Calculated properties

crystal, symmetry, functional, result
monoclinic SrPd2In2, C2/m, r2SCAN, 4d orbital population per Pd atom (occupied states) 9.4; EF-referenced center of mass of the occupied Pd 4d partial DOS -2.91 eV; 5s orbital population per In atom (occupied states) 1.3; EF-referenced center of mass of the occupied In 5s partial DOS -5.78 eV; 5p orbital population per In atom (occupied states) 2.3; EF-referenced center of mass of the occupied In 5p partial DOS -2.42 eV
orthorhombic Mg5In2, Cmcm, r2SCAN, small-sphere absorption in water over the 400–700 nm range 6.2 μm²/μm³; small-sphere absorption in water over the 700–1350 nm range 2.0 μm²/μm³
monoclinic NaVO2(IO3)2·H2O, P2_1, r2SCAN+rVV10, 2p orbital population per O atom (occupied states) 4.9; mean energy of the filled oxygen 2p states measured from the valence band edge -2.36 eV
triclinic NaLi2MnBr6, P1, r2SCAN+U+rVV10, m*_DOS (electrons) 2.9 m_e; 300 K effective density of conduction-band states NC 1.2e+20 per cm³; energy separation to the opposite-spin conduction band minimum 2.99 eV; hole effective mass 5.0 m_e; valence band DOS mass 5.1 m_e; VB effective density of states at 300 K 2.9e+20 per cm³
trigonal ordered Rb0.5K2.5As, P3m1, r2SCAN+rVV10 shifted to the HSE06 gap, refractive index at 589 nm (E ⊥ c) 3.20; refractive index at 589 nm for light polarized along c 3.39
trigonal SrPtNpO6, P-31c, r2SCAN, closest Pt–O contact distance 2.02 Å; closest Np–O contact distance 2.08 Å; closest Sr–O contact distance 2.51 Å
tetragonal Sc3FeZn2, P4/mmm, r2SCAN, N_3d(EF) of Sc in states/(eV·Sc atom) 0.85; N_3d(EF) of Fe in states/(eV·Fe atom) 1.65; N_3d(EF) of Zn in states/(eV·Zn atom) 0.015
orthorhombic EuCuCmTe3, Cmcm, r2SCAN+rVV10, absolute difference between majority- and minority-spin VBM energies 0.63 eV; absolute difference between majority- and minority-spin CBM energies 0.01 eV
Fe4Ni7Ir, P-1, r2SCAN, closest Fe–Ni contact distance 2.44 Å; shortest Ni–Ni distance 2.46 Å; closest Ni–Ir contact distance 2.53 Å
tetragonal Ti8PdSi2Sb4, I-42m, r2SCAN, formation energy from the elements -0.71 eV atom⁻¹
trigonal zirconium monochloride, P-3m1, r2SCAN+rVV10, mean atoms-in-molecules (AIM) basin volume for Zr 19.7 Å^3; mean atoms-in-molecules (AIM) basin volume for Cl 24.6 Å^3
monoclinic La4N2S, C2/m, r2SCAN, EFG Vzz (N) 0.51 ×10²¹ V/m²; electric field gradient asymmetry η at the nitrogen nucleus 0.90; N quadrupolar coupling magnitude 0.253 MHz; highest nuclear quadrupole resonance frequency of nitrogen 0.247 MHz; EFG Vzz (S) 1.18 ×10²¹ V/m²; electric field gradient asymmetry η at the sulfur nucleus 0.49